| formula | system | functional | remark | thermochemical threshold energy at 0 K [eV] |
|---|---|---|---|---|
| OSFO2 + H⁻ channel of DEA to gaseous FSO3H | parent molecule: fluorosulfonic acid | r2SCAN-D4//ωB97X-D3(BJ) | not checked against measurements | 3.58 |
| CCl2I + H⁻ channel of DEA to gaseous CHCl2I | - | ωB97M-V//ωB97X-D3(BJ) | not checked against measurements | 3.15 |